First-principles data

| compound | space group | system | functional | remark | result |
|---|---|---|---|---|---|
| Pb2TiNbO6 | P4/mmm, no. 123 | - | r2SCAN+rVV10 | - | density of states N(E) averaged over approximately E_F ± 0.2 eV 0.234 states/eV per atom |
| NiCdBi8 | C222 | - | PET-OMat-S (machine-learned potential) | - | frequency of the lowest Γ-point optical mode (negative values denote imaginary frequencies) 22.04 cm⁻¹ |
| BiIn2GaSe6 | R3, no. 146 | +5.4% [11-20]/[0001] shear strain | DFT (PBE) | doubtful | hole effective mass m_h* harmonically averaged over directions 0.582 m₀ |
| ZrSeTe | - | free-standing 2D crystal, both in-plane lattice constants changed by +1.5% | vdW-DF-cx | doubtful | work function 4.88 eV |